First-principles data

1. ScZr2Zn6, (10-10) film, about 13 Å thick ({11-20} on the underlying hexagonal axes): LDA calculated band gap 0.00 eV
2. Ru3Ni2Al5 (P2/m): r2SCAN+rVV10 calculated band gap 0.00 eV
3. GaIn2N3 (Imm2): SOGGA11 calculated band gap 0.28 eV
4. CaLa2Te3, (10-10) film, about 12 Å thick ({211} on the underlying cubic axes), with Lu for the outermost La: r2SCAN calculated band gap 0.00 eV